Computed values

According to Stillinger-Weber (force field), a freestanding sheet of ordered W$_{0.5}$Mo$_{0.5}$S$_2$ (biaxial strain ε$_∥$ = +0.75%) has a strain-induced change in total energy of 1.419 meV atom⁻¹ and an average in-plane stress (tensile positive) of 1.052 N/m. At the MACE-MPA-0+D3(BJ) (machine-learned potential) level, lanthanum copper oxyselenide (LaCuOSe) (P4/nmm, tetragonal) (uniaxially strained by +1% along [100]) shows a strain-induced change in total energy of 0.645 meV atom⁻¹ and a longitudinal stress in uniaxial tension (+) or compression (−) of 1.149 GPa. At the SevenNet-0 (machine-learned potential) level, Ni$_{12}$Fe$_3$Mn (P4/mmm, tetragonal) (under biaxial strain of +1.6% in the (001) plane) shows a strain-induced change in total energy of 3.009 meV atom⁻¹ and a ⟨σ$_∥$⟩ (tension positive) of 2.635 GPa. At the r2SCAN level, cubic LAO (Pm-3m, cubic) (uniaxially strained by -0.8% along [111]) shows a strain-induced change in total energy of 0.964 meV atom⁻¹ and a longitudinal stress in uniaxial tension (+) or compression (−) of -3.279 GPa. At the PET-OMAD-S (machine-learned potential) level, Mg2CdZn2O5 (R3m) (+1.5% biaxial strain in the (10-10) plane) shows a strain-induced change in total energy of 3.152 meV atom⁻¹ and a ⟨σ$_∥$⟩ (tension positive) of 2.674 GPa. At the MACE-MPA-0 (machine-learned potential) level, WIrO4 (Pmmm) (+1% uniaxial strain along [100], other dimensions held) (remark: doubtful: it relaxed to a cell whose proportions differ from the given one's by over 8%) shows a strain-induced change in total energy of 1.506 meV atom⁻¹ and a longitudinal stress in uniaxial tension (+) or compression (−) of 4.076 GPa. At the PET-OMat-S (machine-learned potential) level, Al$_2$Cu$_3$Ni$_3$ (P-4m2, tetragonal) (under biaxial strain of -0.5% in the (110) plane) shows a strain-induced change in total energy of 0.483 meV atom⁻¹ and a ⟨σ$_∥$⟩ (tension positive) of -1.328 GPa. At the PET-OMat-S (machine-learned potential) level, NiAs-type scandium monotelluride (P6$_3$/mmc, hexagonal) (+3% (0001) biaxial strain, out-of-plane dimension fixed) shows a strain-induced change in total energy of 17.24 meV atom⁻¹ and a ⟨σ$_∥$⟩ (tension positive) of 3.309 GPa. According to PET-MAD-S 1.6+D3(BJ) (machine-learned potential), YInGa4N6 (Cm) (+3.6% biaxial strain in the (010) plane) has a strain-induced change in total energy of 29.36 meV atom⁻¹ and a ⟨σ$_∥$⟩ (tension positive) of 10.06 GPa. At the PBEsol level, ordered NiSi$_{0.75}$Ge$_{0.25}$ (Pm, monoclinic) (uniaxially strained by +3% along [100]) shows a strain-induced change in total energy of 5.101 meV atom⁻¹ and a longitudinal stress in uniaxial tension (+) or compression (−) of 3.062 GPa. At the PBE+D3 level, Cu2O (Pn-3m) (+3% uniaxial strain along [111], other dimensions held) shows a strain-induced change in total energy of 4.093 meV atom⁻¹ and a longitudinal stress in uniaxial tension (+) or compression (−) of 3.191 GPa. At the PBEsol+D3 level, zinc metastannate (ZnSnO$_3$) (R32, rhombohedral) (under biaxial strain of -2% in the (0001) plane) shows a strain-induced change in total energy of 9.534 meV atom⁻¹ and a ⟨σ$_∥$⟩ (tension positive) of -6.839 GPa.